Task: estimate the WC result for a neutral aluminum antisite on the magnesium site in trigonal AlZnAu2Mg (P3m1) (vs. pure elements, 30 atoms/cell) (remark: doubtful: it includes the strain energy of another functional's geometry).
Answer: defect formation enthalpy ΔHf 0.38 eV

Q: What does PBEsol give for a neutral tin antisite on the iridium site in hexagonal Sn3CoIr2Sc3 (P-62m) (vs. pure elements, 27 atoms/cell)?
A: The defect formation enthalpy ΔHf is 0.99 eV.